According to r2SCAN, a Li interstitial defect adjacent to a Si dopant on a Hf site (Li<sub>i</sub>–Si<sub>Hf</sub>) in monoclinic HfO<sub>2</sub> (space group P2<sub>1</sub>/c) (charge +1) (remark: such values missed their lab check, which had only other elements) has an initial-state Hf 4f binding-energy shift from the perfect crystal (one atom 3.2 Å from the defect's centre) of 0.13 eV, an initial-state Hf 4f binding-energy shift from the perfect crystal (one atom 3.3 Å from the defect's centre) of 0.50 eV, an initial-state Hf 4f binding-energy shift from the perfect crystal (one atom 3.4 Å from the defect's centre) of 0.17 eV, an initial-state Hf 4f binding-energy shift from the perfect crystal (one atom 3.5 Å from the defect's centre) of 0.54 eV, an initial-state Hf 4f binding-energy shift from the perfect crystal (one atom 3.6 Å from the defect's centre) of 0.13 eV and an initial-state Hf 4f binding-energy shift from the perfect crystal (one atom 3.8 Å from the defect's centre) of 0.23 eV.